Simulation summary

Within DFT-r2SCAN, an O atom (bonded to 4 In; 3.38 Å from the defect) at an O vacancy holding one H (charge +1; as H on metal; the missing O was bonded to 4 In; nearest metals In at 2.0 Å, In at 2.3 Å, In at 2.6 Å, In at 2.7 Å and Ga at 3.4 Å) in a-InGaZnO (In:Ga:Zn = 10:1:1) (remark: not checked against measurements; a learned potential made the glass; without the cell's charged background, about 0.2 eV higher per unit of positive charge; with the core hole its sign may differ) is found to have an initial-state O 1s core-level binding energy shift relative to the O average in the defect-free film of -0.06 eV and an initial-state oxygen 1s core-electron binding energy minus that of the same atom without the defect of -0.01 eV. An O atom (bonded to 2 In and 1 Zn; 3.81 Å from the defect) at interstitial H (charge -1; as a hydroxyl; nearest metals Zn at 2.3 Å, Ga at 2.5 Å, Zn at 2.6 Å, In at 2.8 Å and Zn at 2.9 Å) in a-InGaZnO (In:Ga:Zn = 4:2:3) was studied in DFT-r2SCAN (remark: not checked against measurements; a learned potential made the glass; it may ionize in a larger cell; metals trap two of the electrons, and in HSE06 such forms are almost never as stable as charge +1; includes a lasting rearrangement of the glass; without the cell's charged background, about 0.2 eV higher per unit of positive charge; with the core hole its sign may differ), where its initial-state O 1s core-level binding energy shift relative to the O average in the defect-free film equals -0.26 eV and its initial-state oxygen 1s core-electron binding energy minus that of the same atom without the defect equals 0.24 eV. Within DFT-r2SCAN, an O atom (bonded to 3 In; 3.70 Å from the defect) at an O vacancy (charge 0; the missing O was bonded to 3 In; nearest metals In at 1.9 Å, In at 2.4 Å, In at 3.1 Å, In at 3.7 Å and In at 3.8 Å) in amorphous In2O3 (remark: not checked against measurements; a learned potential made the glass; the structure isn't a minimum in HSE06; it may ionize in a larger cell; includes a lasting rearrangement of the glass; with the core hole its sign may differ) is found to have an initial-state O 1s core-level binding energy shift relative to the O average in the defect-free film of 0.53 eV and an initial-state oxygen 1s core-electron binding energy minus that of the same atom without the defect of -0.24 eV. An O atom (bonded to 1 Ga and 2 Zn; 3.40 Å from the defect) at an O vacancy holding one H (charge -1; as H on metal; the missing O was bonded to 2 Ga and 2 Zn; nearest metals Ga at 1.8 Å, Zn at 2.5 Å, Ga at 2.9 Å, In at 3.3 Å and Zn at 3.5 Å) in underdense amorphous InGaZnO₄ of density 5.24 g/cm³ was studied in DFT-r2SCAN (remark: not checked against measurements; a learned potential made the glass; it may ionize in a larger cell; metals trap two of the electrons, and in HSE06 such forms are almost never as stable as charge +1; includes a lasting rearrangement of the glass; without the cell's charged background, about 0.2 eV higher per unit of positive charge; with the core hole its sign may differ), where its initial-state O 1s core-level binding energy shift relative to the O average in the defect-free film equals -0.47 eV and its initial-state oxygen 1s core-electron binding energy minus that of the same atom without the defect equals 0.04 eV. Within DFT-r2SCAN, an O atom (neighbours Ga at 1.90 Å (which has 5 O), Ga at 1.97 Å (3 O), Ga at 2.17 Å (5 O); 3.02 Å from the defect) at interstitial H (charge -1; as H on metal; nearest metals Ga at 1.5 Å, Ga at 2.3 Å, Ga at 3.0 Å, Ga at 3.4 Å and Ga at 3.5 Å) in amorphous Ga2O3 (remark: not checked against measurements; a learned potential made the glass; usually not the lowest form at this charge; includes a lasting rearrangement of the glass; without the cell's charged background, about 0.2 eV higher per unit of positive charge; with the core hole its sign may differ) is found to have an initial-state O 1s core-level binding energy shift relative to the O average in the defect-free film of 0.08 eV and an initial-state oxygen 1s core-electron binding energy minus that of the same atom without the defect of 0.60 eV. An O atom (bonded to 3 In and 1 Zn; 3.54 Å from the defect) at interstitial H (charge -1; as a hydroxyl; nearest metals In at 2.6 Å, In at 2.6 Å, Zn at 2.7 Å, In at 2.7 Å and In at 2.9 Å) in amorphous oxide of In and Zn in the atomic ratio 1:1 was studied in DFT-r2SCAN (remark: not checked against measurements; a learned potential made the glass; it may ionize in a larger cell; metals trap two of the electrons, and in HSE06 such forms are almost never as stable as charge +1; without the cell's charged background, about 0.2 eV higher per unit of positive charge; with the core hole its sign may differ), where its initial-state O 1s core-level binding energy shift relative to the O average in the defect-free film equals -0.23 eV and its initial-state oxygen 1s core-electron binding energy minus that of the same atom without the defect equals 0.00 eV. An O atom (bonded to 2 Ga and 2 Zn; 3.40 Å from the defect) at interstitial H (charge -1; as H on metal; nearest metals Zn at 1.8 Å, In at 1.8 Å, Zn at 3.0 Å, Ga at 3.0 Å and In at 3.0 Å) in a-InGaZnO (In:Ga:Zn = 2:1:2) was studied in DFT-r2SCAN (remark: not checked against measurements; a learned potential made the glass; usually not the lowest form at this charge; includes a lasting rearrangement of the glass; without the cell's charged background, about 0.2 eV higher per unit of positive charge; with the core hole its sign may differ), where its initial-state O 1s core-level binding energy shift relative to the O average in the defect-free film equals 0.73 eV and its initial-state oxygen 1s core-electron binding energy minus that of the same atom without the defect equals 0.15 eV. Within DFT-r2SCAN, an O atom (bonded to 2 In and 1 Zn; to 2 In and 2 Zn without the defect; 2.73 Å from the defect) at an O vacancy holding two H (charge 0; as two H on metals; the missing O was bonded to 1 In, 1 Ga and 2 Zn; nearest metals Ga at 1.9 Å, Zn at 2.1 Å, Zn at 2.1 Å, In at 2.4 Å and Zn at 3.3 Å) in a-InGaZnO (In:Ga:Zn = 2:1:3) (remark: not checked against measurements; a learned potential made the glass; with the core hole its sign may differ) is found to have an initial-state O 1s core-level binding energy shift relative to the O average in the defect-free film of -0.36 eV and an initial-state oxygen 1s core-electron binding energy minus that of the same atom without the defect of -0.04 eV. Within DFT-r2SCAN, an O atom (bonded to 2 Ga and 1 Zn; 3.73 Å from the defect) at interstitial H (charge +1; as a hydroxyl; nearest metals Ga at 2.4 Å, Ga at 2.7 Å, In at 2.7 Å, Zn at 2.8 Å and Ga at 2.9 Å) in a-InGaZnO (In:Ga:Zn = 2:3:1) (remark: not checked against measurements; a learned potential made the glass; without the cell's charged background, about 0.2 eV higher per unit of positive charge; with the core hole its sign may differ) is found to have an initial-state O 1s core-level binding energy shift relative to the O average in the defect-free film of -0.26 eV and an initial-state oxygen 1s core-electron binding energy minus that of the same atom without the defect of 0.31 eV. Within DFT-r2SCAN, an O atom (bonded to 1 In and 2 Ga; 3.15 Å from the defect) at an O vacancy (charge +2; the missing O was bonded to 1 In, 1 Ga and 2 Zn; nearest metals Zn at 2.0 Å, Zn at 2.3 Å, In at 2.6 Å, Ga at 2.9 Å and Ga at 3.2 Å) in a-InGaZnO (In:Ga:Zn = 5:1:3) (remark: not checked against measurements; a learned potential made the glass; includes a lasting rearrangement of the glass; without the cell's charged background, about 0.2 eV higher per unit of positive charge; with the core hole its sign may differ) is found to have an initial-state O 1s core-level binding energy shift relative to the O average in the defect-free film of -0.12 eV and an initial-state oxygen 1s core-electron binding energy minus that of the same atom without the defect of -0.16 eV. Within DFT-r2SCAN, an O atom (bonded to 2 In and 1 Ga; 3.12 Å from the defect) at an O vacancy (charge 0; the missing O was bonded to 2 Ga and 1 Zn; nearest metals Ga at 1.6 Å, Ga at 1.6 Å, Zn at 2.4 Å, Zn at 3.2 Å and Zn at 3.6 Å) in a-InGaZnO (In:Ga:Zn = 1:1:2) (remark: not checked against measurements; a learned potential made the glass; with the core hole its sign may differ) is found to have an initial-state O 1s core-level binding energy shift relative to the O average in the defect-free film of -0.21 eV and an initial-state oxygen 1s core-electron binding energy minus that of the same atom without the defect of -0.08 eV. Within DFT-r2SCAN, an O atom (bonded to 2 In and 1 Zn; 2.85 Å from the defect) at an O vacancy holding one H (charge -1; as H on metal; the missing O was bonded to 1 In, 1 Ga and 1 Zn; nearest metals Ga at 1.6 Å, In at 2.2 Å, Zn at 2.9 Å, In at 3.3 Å and In at 3.5 Å) in a-InGaZnO (In:Ga:Zn = 5:1:6) (remark: not checked against measurements; a learned potential made the glass; it may ionize in a larger cell; metals trap two of the electrons, and in HSE06 such forms are almost never as stable as charge +1; without the cell's charged background, about 0.2 eV higher per unit of positive charge; with the core hole its sign may differ) is found to have an initial-state O 1s core-level binding energy shift relative to the O average in the defect-free film of -0.27 eV and an initial-state oxygen 1s core-electron binding energy minus that of the same atom without the defect of 0.09 eV. Within DFT-r2SCAN, an O atom (bonded to 1 In, 1 Ga and 2 Zn; 3.28 Å from the defect) at an O vacancy (charge 0; the missing O was bonded to 1 In, 1 Ga and 1 Zn; nearest metals Ga at 1.4 Å, Zn at 1.5 Å, In at 2.8 Å, Ga at 3.3 Å and Zn at 3.5 Å) in a-InGaZnO (In:Ga:Zn = 1:1:4) (remark: not checked against measurements; a learned potential made the glass; with the core hole its sign may differ) is found to have an initial-state O 1s core-level binding energy shift relative to the O average in the defect-free film of 0.35 eV and an initial-state oxygen 1s core-electron binding energy minus that of the same atom without the defect of -0.03 eV. An O atom (neighbours Ga at 1.86 Å (which has 4 O), Ga at 1.94 Å (3 O), Zn at 1.94 Å (4 O); 3.08 Å from the defect) at an O vacancy (charge 0; the missing O was bonded to 1 Ga and 2 Zn; nearest metals Ga at 1.4 Å, Zn at 1.6 Å, Zn at 2.2 Å, Ga at 3.1 Å and Ga at 3.5 Å) in amorphous Ga-Zn oxide (Ga:Zn = 1:1) was studied in DFT-r2SCAN (remark: not checked against measurements; a learned potential made the glass; with the core hole its sign may differ), where its initial-state O 1s core-level binding energy shift relative to the O average in the defect-free film equals 0.03 eV and its initial-state oxygen 1s core-electron binding energy minus that of the same atom without the defect equals -0.42 eV. An O atom (bonded to 4 Zn; 3.25 Å from the defect) at an O vacancy (charge 0; the missing O was bonded to 4 Zn; nearest metals Zn at 1.6 Å, Zn at 1.7 Å, Zn at 1.7 Å, Zn at 1.9 Å and Zn at 3.7 Å) in amorphous oxide of Ga and Zn in the atomic ratio 1:5 was studied in DFT-r2SCAN (remark: not checked against measurements; a learned potential made the glass; with the core hole its sign may differ), where its initial-state O 1s core-level binding energy shift relative to the O average in the defect-free film equals 0.01 eV and its initial-state oxygen 1s core-electron binding energy minus that of the same atom without the defect equals 0.00 eV. Within DFT-r2SCAN, an O atom (bonded to 1 In and 2 Ga; 3.32 Å from the defect) at interstitial H (charge +1; as a hydroxyl; nearest metals In at 2.7 Å, In at 2.7 Å, Ga at 2.8 Å, In at 2.8 Å and In at 2.9 Å) in amorphous oxide of In and Ga in the atomic ratio 1:1 (remark: not checked against measurements; a learned potential made the glass; includes a lasting rearrangement of the glass; without the cell's charged background, about 0.2 eV higher per unit of positive charge; with the core hole its sign may differ) is found to have an initial-state O 1s core-level binding energy shift relative to the O average in the defect-free film of 0.36 eV and an initial-state oxygen 1s core-electron binding energy minus that of the same atom without the defect of 0.07 eV. An O atom (bonded to 1 In, 1 Ga and 1 Zn; 4.00 Å from the defect) at interstitial H (charge -1; as a hydroxyl; nearest metals Zn at 2.4 Å, Zn at 2.5 Å, In at 2.6 Å, In at 2.8 Å and In at 3.0 Å) in amorphous In-Ga-Zn oxide (In:Ga:Zn = 2:1:1) was studied in DFT-r2SCAN (remark: not checked against measurements; a learned potential made the glass; metals trap two of the electrons, and in HSE06 such forms are almost never as stable as charge +1; without the cell's charged background, about 0.2 eV higher per unit of positive charge; with the core hole its sign may differ), where its initial-state O 1s core-level binding energy shift relative to the O average in the defect-free film equals 0.01 eV and its initial-state oxygen 1s core-electron binding energy minus that of the same atom without the defect equals -0.06 eV. An O atom (bonded to 1 In and 2 Ga; 3.94 Å from the defect) at an O vacancy (charge 0; the missing O was bonded to 1 Ga and 3 Zn; nearest metals Zn at 1.4 Å, Ga at 1.6 Å, Zn at 2.0 Å, Zn at 2.0 Å and Ga at 3.1 Å) in a-InGaZnO (In:Ga:Zn = 1:3:2) was studied in DFT-r2SCAN (remark: not checked against measurements; a learned potential made the glass; with the core hole its sign may differ), where its initial-state O 1s core-level binding energy shift relative to the O average in the defect-free film equals 0.04 eV and its initial-state oxygen 1s core-electron binding energy minus that of the same atom without the defect equals 0.03 eV. An O atom (bonded to 1 In, 1 Ga and 2 Zn; 3.12 Å from the defect) at an O vacancy holding two H (charge 0; as two H on metals; the missing O was bonded to 1 In, 1 Ga and 2 Zn; nearest metals Zn at 1.9 Å, Ga at 1.9 Å, Zn at 2.2 Å, In at 2.8 Å and Ga at 3.4 Å) in a-InGaZnO (In:Ga:Zn = 3:1:2) was studied in DFT-r2SCAN (remark: not checked against measurements; a learned potential made the glass; with the core hole its sign may differ), where its initial-state O 1s core-level binding energy shift relative to the O average in the defect-free film equals 0.27 eV and its initial-state oxygen 1s core-electron binding energy minus that of the same atom without the defect equals -0.20 eV. Within DFT-r2SCAN, an O atom (bonded to 2 In and 1 Ga; 3.18 Å from the defect) at an O vacancy (charge 0; the missing O was bonded to 3 In and 1 Ga; nearest metals Ga at 1.5 Å, In at 1.8 Å, In at 2.4 Å, In at 3.3 Å and Ga at 3.3 Å) in amorphous oxide of In and Ga in the atomic ratio 3:1 (remark: not checked against measurements; a learned potential made the glass; with the core hole its sign may differ) is found to have an initial-state O 1s core-level binding energy shift relative to the O average in the defect-free film of 0.23 eV and an initial-state oxygen 1s core-electron binding energy minus that of the same atom without the defect of -0.09 eV. Within DFT-r2SCAN, an O atom (bonded to 1 In, 1 Ga and 2 Zn; 3.93 Å from the defect) at interstitial H (charge -1; as H on metal; nearest metals Ga at 1.7 Å, Zn at 1.7 Å, Ga at 2.5 Å, Zn at 2.7 Å and Ga at 3.0 Å) in a-InGaZnO (In:Ga:Zn = 1:2:1) (remark: not checked against measurements; a learned potential made the glass; usually not the lowest form at this charge; includes a lasting rearrangement of the glass; without the cell's charged background, about 0.2 eV higher per unit of positive charge; with the core hole its sign may differ) is found to have an initial-state O 1s core-level binding energy shift relative to the O average in the defect-free film of 0.69 eV and an initial-state oxygen 1s core-electron binding energy minus that of the same atom without the defect of 0.01 eV. Within DFT-r2SCAN, an O atom (bonded to 1 In and 3 Zn; 2.85 Å from the defect) at an O vacancy holding two H (charge 0; as two H on metals; the missing O was bonded to 2 In and 2 Zn; nearest metals Zn at 1.9 Å, In at 2.1 Å, In at 2.2 Å, Zn at 3.0 Å and Zn at 3.3 Å) in amorphous In-Zn oxide (In:Zn = 1:2) (remark: not checked against measurements; a learned potential made the glass; with the core hole its sign may differ) is found to have an initial-state O 1s core-level binding energy shift relative to the O average in the defect-free film of -0.17 eV and an initial-state oxygen 1s core-electron binding energy minus that of the same atom without the defect of 0.11 eV. Within DFT-r2SCAN, an O atom (bonded to 3 In; 1.64 Å from the defect) at interstitial H (charge -1; as a hydroxyl; nearest metals In at 2.6 Å, In at 2.7 Å, In at 2.8 Å, In at 2.9 Å and In at 2.9 Å) in amorphous oxide of In and Zn in the atomic ratio 5:1 (remark: not checked against measurements; a learned potential made the glass; it may ionize in a larger cell; metals trap two of the electrons, and in HSE06 such forms are almost never as stable as charge +1; includes a lasting rearrangement of the glass; without the cell's charged background, about 0.2 eV higher per unit of positive charge; with the core hole its sign may differ) is found to have an initial-state O 1s core-level binding energy shift relative to the O average in the defect-free film of 0.17 eV and an initial-state oxygen 1s core-electron binding energy minus that of the same atom without the defect of 0.23 eV.